First-principles data

Within r²SCAN+U, monoclinic Rb2NaUCl8 (space group P2/m) is found to have a hole effective density of states (Nv) at 300 K of 1.3e+21 cm⁻³, an energy separation to the next valence band of the same spin of 0.06 eV and an energy distance to the opposite-spin VBM of 0.00 eV.
Bi2MgTe4 (space group R-3m) was studied in r²SCAN+rVV10 shifted to the HSE06 gap, where its n_o(589 nm) equals 5.76 and its refractive index along the c axis at 589 nm equals 5.21.
Within r²SCAN, monoclinic EuBS3O12 (space group C2/c) is found to have an electron density-of-states effective mass of 8.9 m₀, a conduction-band effective DOS at 300 K of 6.7e+20 cm⁻³, an energy difference from the first conduction band to the next with the same spin of 0.00 eV, an energy distance to the bottom of the conduction band of opposite spin of 3.97 eV, a m_h of 35 m₀ and a density of states effective mass of holes of 10 m₀.
orthorhombic ZrNiCu (space group Cmcm) was studied in r²SCAN, where its interband ε_2 at 3 eV equals 14 and its interband ε_2 at 5 eV equals 9.8.
Within r²SCAN, hexagonal Y5Ni3 (space group P6_3/mcm) is found to have an optical reflectivity R at 450 nm of 57 %, an optical reflectivity R at 550 nm of 53 %, an optical reflectivity R at 633 nm of 55 % and an optical reflectivity R at 650 nm of 54 %.
Ti2GeSi3 (space group Pmmn) was studied in HSE, where its calculated energy band gap equals 0.00 eV.
Within r²SCAN, tetragonal Ba2LaAg (space group P4mm) is found to have a Ba 5d projected DOS at the Fermi level (states/eV per Ba atom) of 0.80, a La 5d projected DOS at the Fermi level (states/eV per La atom) of 1.06, a La 4f projected DOS at the Fermi level (states/eV per La atom) of 0.10 and an Ag 4d projected DOS at the Fermi level (states/eV per Ag atom) of 0.050.
Within r²SCAN+rVV10 shifted to the HSE06 gap, monoclinic C12H8Cu2N4S3 (space group P2/c) is found to have a n (λ = 589 nm, E at 44° to c) of 1.80, a refractive index at 589 nm for light polarized at 29° to a of 2.20 and a refractive index for 589 nm light polarised parallel to the b-axis of 2.26.